{"formula": "amorphous SiO2 surface with OH at an areal density of 4.1 nm⁻²", "case": "Cl atom (in Cl2Hf; bonded to Hf; one of 2 alike) of the adsorbed product of the step O-H* + O-HfCl3* → (O)2HfCl2* + HCl (earlier: HfCl4 binds at O-H and loses Cl as HCl), coverage 0.69 per nm²", "xc": "r²SCAN+rVV10", "remark": "one small patch, and a learned potential made the glass; the surface is metastable, as it has a lower form; the product may have lower forms", "Cl–Hf bond length [Å]": 2.32, "height along the surface normal, measured from the adsorbate-free slab's topmost heavy atom [Å]": 2.6}